First-principles data

r2SCAN gives Ba4Mg(CN2)4F2 (space group #14) a shear modulus G of 25.6 GPa, a Young's modulus (Y) of 68.1 GPa, a Poisson's ratio ν of 0.33, a ρ of 4.47 g cm⁻³, a bulk modulus −V(∂P/∂V) of 67.5 GPa and a universal anisotropy index (5G_V/GR + KV/KR − 6) of 1.2.